Simulation summary

Task: estimate the transition-state theory on r2SCAN+rVV10 result for the reaction Ru(dmbd)(CO)3 → Ru(dmbd)(CO)2* + CO* (Ru(dmbd)(CO)3 = tricarbonyl(2,3-dimethylbutadiene)ruthenium) at a full inhibitor layer of butylphosphonic acid (bound by BuPO3H2 → PC4H10O3* + ½ H2; 5.4 per nm²), less one molecule per cell, on Cu(111) (clean surface) (in-plane cell area 1.48 nm², pressure of the gas 10 Pa) (remark: not checked against measurements; a higher saddle may lie on the way; from a constrained structure, not a true saddle; the inhibitors move aside, over an unknown barrier; the reference layer relaxed to a lower form; the top may be a constrained point on the way into the layer; with estimated vibrations).
Answer: Arrhenius activation energy of the reaction from the adsorbed state at 250 °C 2.22 eV, log10 of the forward prefactor in s⁻¹ at 250 °C, with the adsorbed state as the initial state 11.1, lg(k/s⁻¹) for the reaction starting from the adsorbed state, 250 °C -10.3, log10 of the back-reaction rate constant in s⁻¹ at 250 °C 8.6 and log10(forward TOF / s⁻¹) at 250 °C, without the back reaction -20.9